Simulation summary

Crystal; Space group; Theory; Bulk modulus [GPa]
orthorhombic AlPd2Sr; No. 59; PET-OMat-S (machine-learned potential); 51
monoclinic Nb2LuYO8; No. 8; MACE-MPA-0 (machine-learned potential); 129
tetragonal ordered Zn0.25Hg0.75Se; No. 121; PET-MAD-S 1.6+D3(BJ) (machine-learned potential); 53
rhombohedral RbCsHCl; No. 160; PBEsol; 12
trigonal Zr2Hf2CN3; No. 164; HSE06; 261
trigonal CdInCsBr6; No. 149; PBEsol; 14
GeSi10C; P3m1; AM05; 95
rhombohedral ordered GaP0.4As0.4Sb0.2; No. 160; GFN1-xTB (tight binding); 61
cubic Au3Cr; No. 221; vdW-DF2; 90
rhombohedral ordered MgSn0.5Si0.5O3; No. 146; vdW-DF2; 147
tetragonal ordered ZnS0.2Se0.8; No. 119; PET-MAD-S 1.6 (machine-learned potential); 63
Ni2Ag2Zn; I4/mmm; PBEsol; 153